compound	symmetry	functional	r2SCAN electronic dielectric constant
Sr3Al2O6	C2/c	r²SCAN	3.16
β-GeSe2	P21/c	r²SCAN	5.88
CsHf2(AsO4)3	R-3c	r²SCAN	3.05
orthorhombic BaSi2	Pnma	r²SCAN	10.32
CClF3	Cmc21	r²SCAN	2.02
Ca3SbBO3	P6_3/mmc	r²SCAN	4.99
AgCuInGaTe4	I-4	r²SCAN	11.02
Ag2CdGeTe3Se	P1	r²SCAN	10.64
La3GaO6	Cmc2_1	r²SCAN	4.03
Sr2F5	C2/m	r²SCAN	2.26
clinopyroxene CaZnGe2O6	-	r²SCAN	3.48
Sr3SiO5	I4/mcm	r²SCAN	3.26
Ag2In2Te3Se	C2	r²SCAN	9.49
ZnWO4	P2/c	r²SCAN	4.90
BaLaCuS3	Cmcm	r²SCAN	5.89
Tl2S	R3	r²SCAN	11.91